DFT results

Within r2SCAN, Ba3Sr2Ca2 (space group C2/m, No. 12) is found to have a minimum Ba–Ca interatomic distance of 3.99 Å, a nearest-neighbour Ba–Ba distance of 4.03 Å and a nearest-neighbour Sr–Sr distance of 4.14 Å. LaYRhCu (space group Amm2, No. 38) was studied in r2SCAN, where its minimum Rh–Cu interatomic distance equals 2.72 Å, its minimum La–Rh interatomic distance equals 2.99 Å and its minimum Y–Cu interatomic distance equals 2.99 Å. Within r2SCAN+rVV10, LiPdH2F8 (space group P-1, No. 2) is found to have a minimum H–F interatomic distance of 0.95 Å, a minimum Pd–F interatomic distance of 1.85 Å and a minimum Li–F interatomic distance of 1.93 Å. Within r2SCAN, Mg2MoCo5B2 (space group P4/mbm, No. 127) is found to have a minimum Co–B interatomic distance of 2.03 Å, a minimum Mo–Co interatomic distance of 2.50 Å and a minimum Mg–B interatomic distance of 2.56 Å. Within r2SCAN+rVV10, Laves phase CsBi2 (space group Fd-3m) is found to have a nearest-neighbour Bi–Bi distance of 3.43 Å and a minimum Cs–Bi interatomic distance of 4.02 Å. Li2PbPuS4 (space group P2/m) was studied in r2SCAN, where its minimum Pu–S interatomic distance equals 2.65 Å, its minimum Li–S interatomic distance equals 2.68 Å and its minimum Pb–S interatomic distance equals 2.90 Å. Within r2SCAN, Cs2FeCr(CN)6 (space group Fm-3m, No. 225) is found to have a minimum C–N interatomic distance of 1.17 Å, a minimum Fe–C interatomic distance of 1.89 Å, a minimum Cr–N interatomic distance of 2.01 Å and a minimum Cs–N interatomic distance of 3.62 Å. Within r2SCAN+rVV10, C12H8MoN2O4Zn (space group P21/m, No. 11) is found to have a minimum H–C interatomic distance of 1.08 Å, a minimum N–C interatomic distance of 1.32 Å, a nearest-neighbour C–C distance of 1.36 Å, a minimum Mo–O interatomic distance of 1.73 Å and a minimum Zn–O interatomic distance of 1.98 Å. Tl3Er3US8 (space group R-3m, No. 166) was studied in r2SCAN+rVV10, where its minimum Er–S interatomic distance equals 2.71 Å, its minimum U–S interatomic distance equals 2.71 Å and its minimum Tl–S interatomic distance equals 3.22 Å. Cu2(OH)3Cl (space group C2/m, No. 12) was studied in r2SCAN+U, where its minimum O–H interatomic distance equals 0.97 Å, its minimum Cu–O interatomic distance equals 1.95 Å and its minimum H–Cl interatomic distance equals 2.10 Å. Within r2SCAN, Zr8Co3Zn (space group C222, No. 21) is found to have a minimum Zr–Co interatomic distance of 2.64 Å, a minimum Co–Zn interatomic distance of 2.71 Å and a minimum Zr–Zn interatomic distance of 2.79 Å. Cs2ZnPo2 (space group Ibam, No. 72) was studied in r2SCAN+rVV10, where its minimum Zn–Po interatomic distance equals 2.79 Å and its minimum Cs–Zn interatomic distance equals 3.83 Å. ScAgZnAl (space group F-43m, No. 216) was studied in r2SCAN, where its minimum Ag–Al interatomic distance equals 2.80 Å and its minimum Sc–Zn interatomic distance equals 2.80 Å. Within r2SCAN, tetragonal copper nitroprusside (CuFe(NO)(CN)5) is found to have a minimum O–N interatomic distance of 1.13 Å, a minimum C–N interatomic distance of 1.15 Å, a minimum Fe–N interatomic distance of 1.64 Å and a minimum Cu–N interatomic distance of 1.96 Å. Cs2RbMgBr5 (space group Immm, No. 71) was studied in r2SCAN+rVV10, where its minimum Mg–Br interatomic distance equals 2.61 Å, its minimum Cs–Br interatomic distance equals 3.51 Å and its minimum Rb–Br interatomic distance equals 3.77 Å. Ac2O2(CN2) (space group P-3m1, No. 164) was studied in r2SCAN, where its minimum C–N interatomic distance equals 1.23 Å and its minimum Ac–O interatomic distance equals 2.48 Å.